Computed values

β-Si3N4(0001) with 6.0 F and 6.0 NH per nm², C atom (in C4H10AlO; bonded to H, O and 2 C) of reacted AlMe2(OiPr) (split into C4H10AlFO (with F from the slab, on F) and CH3 (on Si)), coverage 0.67 per nm² by r²SCAN on r²SCAN+rVV10 geometries (remark: other products may be lower) → Bader charge of C (ground state) 0.60 e, Bader charge of C (with the core hole, counting its charge) -0.53 e, adsorbate's gain of Bader electrons with the core hole (which overstates the charge transfer) 0.07
monoclinic HfO2 (P21/c, no. 14), Si_Hf–Sn_Hf center, charge +1, C1 symmetry, local vibrational mode: the 3rd highest of 3, mainly a stretch of O-Si by DFT-r2SCAN (remark: may lie within the host's longitudinal optical band) → share of the mode's kinetic energy (on an O 1.66 Å from the defect's Si) 0.56, share of the mode's kinetic energy (on the defect's Si) 0.20, share of the mode's kinetic energy (on an O 1.68 Å from the defect's Si) 0.10, share of the mode's kinetic energy (on an O 1.64 Å from the defect's Si) 0.05
an interstitial O2 molecule in amorphous In-Zn oxide (In:Zn = 1:3), at a site beside a void where it rests at charge 0 as a triplet O2 molecule, with O bonded to Zn at 2.23 Å, and O bonded to In at 2.48 Å, Fermi level at the conduction band minimum, against O2 gas by DFT-r2SCAN (remark: a learned potential made the glass; not checked against measurements, and a related check on crystals missed; without dispersion; one site in one model) → formation energy (charge 0) 1.31 eV, formation energy (charge -1) 0.45 eV
surface step NH3* + F* ⟶ NH2* + HF* on CoSi2(111) terminated by Si by RPBE//rev-vdW-DF2 (remark: not checked against measurements) → reaction energy (each species adsorbed separately) 0.81 eV
amorphous 4:1:1 indium-gallium-zinc oxide, In atom (bonded to 5 O; 3.81 Å from the defect) at interstitial H (charge -1; as H on metal; nearest metals Zn at 1.7 Å, In at 2.1 Å, Ga at 2.2 Å, In at 3.2 Å and In at 3.7 Å) by LAK on r²SCAN geometries (remark: such values missed their lab check, which had only other elements; a learned potential made the glass; usually not the lowest form at this charge; includes a lasting rearrangement of the glass) → quadrupole coupling C_Q of ¹¹⁵In -387 MHz
non-crystalline InGaZnO4 formed by cooling at 3 kelvin per picosecond, O vacancy (charge +1; the missing O was bonded to 2 In and 1 Zn; nearest metals In at 2.0 Å, In at 2.1 Å, Zn at 2.1 Å, Ga at 2.9 Å and Zn at 3.4 Å) by HSE06 on r²SCAN geometries (remark: not checked against measurements; a learned potential made the glass; this form is never the stable one in HSE06) → standard deviation of the whole ESR pattern from In, Ga and H hyperfine splittings 374.6 mT, standard deviation of the whole ESR pattern from In, Ga and H hyperfine splittings (without the nucleus that adds most) 101.0 mT, participation ratio of the spin (as a share of a cell of about 170 atoms) 0.044
W vacancy in a stack of orthorhombic Hf0.5Zr0.5O2 between W(001) electrodes with 6.0 more O per nm², in the electrode's outer plane at interface 1, at a site bonded to 2 O + 6 W, 7.5×10¹³ per cm² by DFT-r2SCAN (remark: one site in one model; includes another atom's leaving its site; includes a wider rearrangement of the stack; another form of the defect shifts it differently; only its sign was checked against measurements) → shift of the electron barrier (positive if the effective work function rises) -0.18 eV
diamond cubic Si, Cr_Si defect, charge -1, spin 3/2, about C3v symmetry, nucleus: Si with 4 Si at 2.32 to 2.36 Å, 3.8 Å from the atom with the most spin, mean of 3 alike by DD-PBE0 on HSE06 geometries → net spin on the atom (in its Voronoi cell) 0.002 electrons
amorphous In-Ga-Zn oxide (In:Ga:Zn = 3:1:1), In atom (bonded to 5 O and 1 H; to 6 O without the defect; 2.15 Å from the defect) at an O vacancy holding one H (charge -1; as H on metal; the missing O was bonded to 2 In and 1 Ga; nearest metals Ga at 1.9 Å, In at 2.2 Å, In at 2.5 Å, In at 3.5 Å and In at 3.7 Å) by DFT-r2SCAN (remark: not checked against measurements; a learned potential made the glass; it may ionize in a larger cell; metals trap two of the electrons, and in HSE06 such forms are almost never as stable as charge +1; without the cell's charged background, about 0.2 eV higher per unit of positive charge; with the core hole its sign may differ) → initial-state In 1s binding-energy shift (relative to its element's mean in the defect-free film) -0.11 eV, initial-state In 1s binding-energy shift (relative to the same atom without the defect) 0.44 eV
one Fe atom on free-standing graphene with a six-atom hole (one ring) whose 6 rim atoms each carry one F by RPBE on r²SCAN+rVV10 geometries (remark: not checked against measurements; a trap on the path costs more to leave; assumes that the spin changes freely) → barrier to pass through the sheet from where it lands 0.65 eV
a-WO3 with 4.1 OH/nm² (W native oxide model), Hf(NO3)4 adsorbed, 1.46 nm² cell by transition-state theory on rev-vdW-DF2//r²SCAN+rVV10 (remark: not checked against measurements; one patch of a glass that a learned potential made) → Arrhenius activation energy of molecular desorption (250 °C) 1.10 eV, log10 of the rate constant of molecular desorption in s⁻¹ (150 °C) 6.5, log10 of the rate constant of molecular desorption in s⁻¹ (250 °C) 9.0, log10 of the rate constant of molecular desorption in s⁻¹ (350 °C) 10.7, log10 of the rate constant of molecular desorption in s⁻¹ (450 °C) 11.9
the gas-phase dissociative electron attachment e⁻ + HCN → CN⁻ + H, parent molecule: hydrogen cyanide by CCSD(T)//ωB97X-D3(BJ) (remark: not checked against measurements) → thermochemical threshold energy at 0 K 1.53 eV
defect complex V_O + 2 H near the heterointerface of an amorphous Al2O3 film on amorphous InGaZnO4, 2.0 Å into the amorphous Al2O3 from interface 2 by DFT-r2SCAN (remark: one site in one model; a lower structure may be missing; the passivant doesn't stay bonded at the defect; includes a wider rearrangement of the stack; an unsure charge correction; its depth differs with its charge; not checked against measurements) → binding energy (positive if bound) relative to 2 separate atoms of interstitial H 5.2 Å into the amorphous Al2O3 (Fermi level at the VBM of amorphous InGaZnO4) -0.58 eV, binding energy (positive if bound) relative to 2 separate atoms of interstitial H 5.2 Å into the amorphous Al2O3 (Fermi level at mid-gap of amorphous InGaZnO4) -0.58 eV, binding energy (positive if bound) relative to 2 separate atoms of interstitial H 5.2 Å into the amorphous Al2O3 (Fermi level at the CBM of amorphous InGaZnO4) -0.58 eV
one adsorbed Rh atom at an A-type step (square microfacet) of Rh(111) with an alternating Rh–In step edge by RPBE (remark: the same calculation in r2SCAN+rVV10 missed its lab check on metal adatoms; the added element's arrangement is assumed) → adsorption energy at the step's foot, from the free atom (negative if bound) -4.629 eV
gaseous GaF3(SMe2) by PBE0-D3(BJ) → shortest Ga-F distance (centre to ligand) 1.746 Å, longest Ga-F distance (centre to ligand) 1.760 Å, Ga-S distance (centre to ligand) 2.390 Å, intrinsic atomic orbital charge on the central Ga 1.35 e, Bader charge on the central Ga 1.99 e
an O vacancy near the interface of amorphous HfO2 on amorphous InGa3Zn2O8, 2.6 Å into the amorphous InGa3Zn2O8 from interface 2, total charge 0, reaction: the O vacancy + H2 → 2 H on its cations by r²SCAN+rVV10 (remark: one path at one site in one model; the H2 is bound to the site; not checked against measurements) → energy of the initial state relative to the neutral site alone and H2 in the gas 0.87 eV, energy of the transition state relative to the neutral site alone and H2 in the gas 1.26 eV, energy of the final state relative to the neutral site alone and H2 in the gas 0.09 eV